Crystal; Symmetry; Case; Method; Remark; Result; experiment
RbZnSb; P63/mmc; -; SevenNet-0+D3(BJ) (machine-learned potential); -; volume 32 Å³ per atom; -
ZrTi4VN6; R3; -; PBEsol; -; "elastic constant C33 636.0 GPa; elastic constant C44 100.3 GPa; Poisson's ratio (Hill average) 0.275; longitudinal speed of sound in a polycrystal 9.094 km/s; transverse speed of sound in a polycrystal 5.063 km/s; elastic Debye temperature 790.6 K"; -
HfTi2C2; Immm; -; PBEsol; -; theoretical band gap 0.0 eV; -
Cu2YLaO4; P-3m1, #164; -; TM; doubtful; hole mass (harmonic mean over directions) 2.657 m_e; -
MoN; P63/mmc, #194; -1.2% biaxial strain in the (11-20) plane; PBEsol; -; lowest optical phonon at the zone centre (negative if imaginary) 119.2 cm⁻¹; -
Cd4HgTe5; I-4; -; Stillinger-Weber (force field); without LO-TO splitting; top optical phonon 200 cm⁻¹; -
Hf2Mo2C3N; Pmmm; -; r2SCAN; -; energy of formation -0.7 eV per atom; -
GeO2; P1; -; DSH; -; theoretical band gap 8.7 eV; GeO2 (rutile, P42/mnm): band gap 4.68 eV
ordered ZnBr0.5Cl1.5; Fmm2, #42; -; rSCAN; doubtful: it includes the strain energy of another functional's geometry; energy of mixing from ZnCl2 and ZnBr2 in the P42/nmc structure 2.648 meV/atom; -
ordered Cd0.4Hg0.4Zn0.2Se; R3m, #160; -; HSE06; -; theoretical band gap 0.6 eV; -
chalcopyrite MgGeP2; -; -; r2SCAN; -; volume 22 Å³ per atom; -
Zn2CuY3; P-3m1, #164; -; r2SCAN; -; resistivity times mean free path, ρλ (along c) 19.02 10⁻¹⁶ Ω m²; -
ZrS3; P21/m, #11; +2.25% uniaxial strain along [100], other dimensions held; LC-ωPBE; -; theoretical smallest direct gap 6.915 eV; unstrained ZrS3 (ZrSe3 type, P21/m): smallest direct gap 2.57 eV (single crystal, E perpendicular to b, optical absorption)
FeCu2Ga4; I4/mmm; -; PBEsol; without LO-TO splitting; top optical phonon 292 cm⁻¹; -
Li3PdIr2; Cmmm, #65; -; MS0; -; energy of formation 0.0 eV per atom; -
TiNi2Ga; P4/mmm; -; HISS; -; "density of states within about 0.2 eV of the Fermi level 0.446 states/eV per atom; mean Fermi velocity 4.125 10⁵ m/s"; -